Calculated properties

[PBE] Ag₆NbVO₈ in C2 (remark: doubtful: it includes the strain energy of another functional's geometry): enthalpy of mixing ΔH_mix from the C2/c end members Ag₃VO₄ and Ag₃NbO₄ = 1.229 meV atom⁻¹